Formula  Space group  System  Theory  Remark  Result
AlMe3 adsorbed on bare wurtzite ZnO(10-10)  -  coverage 0.75 per nm², reacted: split into AlC2H6 (on O and Zn) and CH3 (on Zn), 1 Al-C bond opened  rev-vdW-DF2//r2SCAN+rVV10  not checked against measurements; counts from the monomer, though the vapour can be largely dimers; other products may be lower  reactive adsorption energy from the gas (negative if exothermic) -2.53 eV
α-cristobalite SiO₂(101), θ(F) = 4.9 nm⁻²  -  ligand transfer F* + SiCl3(CH3) → Cl* + SiFCl2(CH3), which hands Cl to a top Si atom (originally bonded to 3 O and 1 F), in-plane supercell area: 1.63 nm2  HSE06-D3(BJ)//r2SCAN+rVV10  r2SCAN+rVV10 missed its lab check on barriers  activation barrier (from the adsorbed state) 2.10 eV; transition-state energy (relative to the separated reactants) 1.66 eV; reverse barrier (from the adsorbed products) 1.99 eV; overall barrier (largest rise from any state to a later one, desorption included) 2.10 eV
copper (Cu)  Fm3̄m  vacancy-mediated migration of molybdenum, substituting for Cu, as a complex with a vacant Cu site  r2SCAN meta-GGA  -  Bader charge of Mo (at the transition state) 0.66 e; magnetic moment of Mo (at the transition state) 1.73 μB; relaxation volume (at the transition state) 2.2 Å³; shortest Mo-Cu distance (at the transition state) 2.43 Å
regular As-As bond near the Al₂O₃/As-terminated In₀.₅Ga₀.₅As(001) interface  -  1.2 Å into the In0.5Ga0.5As from interface 2, the lower As-terminated (001) face of In0.5Ga0.5As against Al2O3, total charge 0, reaction: As-As + H2O → As-OH + H-As  r2SCAN+rVV10  one path at one site in one model; an end point may not be fully relaxed; the path dips below its start; not checked against measurements  reaction energy (final less initial state) 0.58 eV
H₂S on amorphous Si₃N₄ (4.3 NH₂ and 4.3 NH per nm²)  -  not dissociated, surface concentration 0.86E14 cm-2  RPA+rSE@PBEsol//r2SCAN+rVV10  not checked against measurements; one small patch, and a learned potential made the glass; the surface is metastable, as it has a lower form  adsorption energy (negative if bound) -0.43 eV
monoclinic hafnium(IV) oxide  P2₁/c  C_O–Liᵢ pair, lowest-energy structure taken separately for each charge  r2SCAN meta-GGA  not checked against measurements  relaxation volume (charge +1, Fermi level at the valence band top) 9.9 Å³; relaxation volume (charge +1, Fermi level at the conduction band bottom) 10.8 Å³; slope of the formation energy with tensile biaxial strain in the (001) plane (charge +1, Fermi level at the valence band top) -37 meV/%; slope of the formation energy with tensile strain under uniaxial stress along [100] (charge +1, Fermi level at the valence band top) 25 meV/%
Co substituting for Al at the (211) twin boundary in θ-CuAl2  -  areal solute density 2.71 atoms/nm²  r2SCAN + Landauer transport  this method missed its lab check on pure metals' clean boundaries; may include another fault beside the boundary; what a magnetic solute adds depends strongly on the functional; the functionals differ on the solute's moment; may not be converged  specific resistance added to the clean boundary's 0.408 fΩ m²; specific resistance 1.32 fΩ m²; mean electron reflection probability 55.7 %; Landauer conductance per area 0.4213 ×10¹⁵ S/m²
the gas-phase reaction YCp2(OH) → YCp2 + OH  -  -  ωB97M-V//PBE0-D3(BJ)  not checked against measurements  bond dissociation enthalpy at 298 K 535.4 kJ/mol; Gibbs energy of reaction at 298 K and 1 bar 494 kJ/mol; Gibbs energy of reaction at 500 K and 1 bar 466 kJ/mol; Gibbs energy of reaction at 700 K and 1 bar 438 kJ/mol
disilicon dinitride oxide (Si₂N₂O)  Cmc2₁  F_O–V_Si pair, C1 geometry, q = -3  PBEsol at r2SCAN's lattice  -  bond length F-Si (at the defect) 1.585 Å
gallium mononitride (GaN)  -  Cuᵢ center, chemical potentials referenced to the elemental phases  rev-vdW-DF2 with HSE06 band edges  a lower state may be missing; not checked against measurements  formation energy with Fermi level in mid gap 4.04 eV; most stable charge with Fermi level in mid gap 1 e
clean NiAl(110)  -  C atom (bonded to 3 H and C; one of 3 alike) of intact adsorbed AlEt3, at a coverage of 1.08/nm²  PBEsol ΔSCF on r2SCAN+rVV10 geometries  its lab check passed, but had no case like this; the hole is probably overscreened in this small cell; a charge-transfer final state, so the main line may lie higher  core-level C 1s binding energy (from the Fermi level, calibrated to one measured line) 284.49 eV
gaseous Hf(OMe)4(AsH3)  -  -  PBE0-D3(BJ)  -  Hf-O distance (centre to ligand) 1.918 Å; Hf-As distance (centre to ligand) 3.603 Å; intrinsic atomic orbital charge on the central Hf 1.55 e; Bader charge on the central Hf 2.69 e